When H2O* + F* -> HF* + OH* on Rh (211) is calculated with r²SCAN+rVV10//rev-vdW-DF2 (remark: the same calculation in rev-vdW-DF2 missed its lab check; the saddle is mainly another motion than the bond's breaking; the slab's lower magnetic state isn't used; the top lies below the separated reactants or products), the reaction barrier referenced to the separately adsorbed reactants is 0.21 eV. When the adsorbate reaction SiCl* + H* ⟶ HCl* + Si* on the (321) surface of molybdenum is calculated with optB88-vdW//rev-vdW-DF2 (remark: the same calculation in rev-vdW-DF2 missed its lab check; the barrier may be far too high, as the path may not begin at the reactant's lowest pose; probably too high; only an estimate, as no saddle converged), the reaction barrier referenced to the separately adsorbed reactants is 1.66 eV. When CH3C(C)C(CH3)CO* + O* -> CH2C(C)C(CH3)CO* + OH* on Ru (10-15) is calculated with rev-vdW-DF2 (remark: this method missed its lab check), the reaction barrier referenced to the separately adsorbed reactants is 1.18 eV. When CH2C* + O* -> CHC* + OH* on Cu (111) is calculated with r²SCAN+rVV10//rev-vdW-DF2 (remark: the same calculation in rev-vdW-DF2 missed its lab check), the reaction barrier referenced to the separately adsorbed reactants is 0.81 eV. We ran optB88-vdW//rev-vdW-DF2 on the reaction TaBr* + H* → Ta* + HBr* on Al-terminated Al3Ta(110) (remark: the same calculation in rev-vdW-DF2 missed its lab check; a lower minimum lies just before the saddle; the top lies below the separated reactants or products) and found that its reaction barrier referenced to the separately adsorbed reactants is 2.08 eV. When Me-amd* + CH3OH* → HMe-amd* + CH3O* on the Ir(111) surface (HMe-amd: N,N'-dimethylacetamidine, Me-amd: N,N'-dimethylacetamidinate) is calculated with r²SCAN+rVV10//rev-vdW-DF2 (remark: the same calculation in rev-vdW-DF2 missed its lab check), the reaction barrier referenced to the separately adsorbed reactants is 0.36 eV. When Zn(C2H5)* + H* → Zn* + C2H6* on the Co(0001) surface is calculated with r²SCAN+rVV10//rev-vdW-DF2 (remark: the same calculation in rev-vdW-DF2 missed its lab check), the reaction barrier referenced to the separately adsorbed reactants is 1.62 eV. We ran r²SCAN+rVV10//rev-vdW-DF2 on the reaction WH2Cp2* + H* → WHCp2* + H2* on W(110) (remark: the same calculation in rev-vdW-DF2 missed its lab check; the barrier may be far too high, as the path may not begin at the reactant's lowest pose) and found that its reaction barrier referenced to the separately adsorbed reactants is 5.89 eV.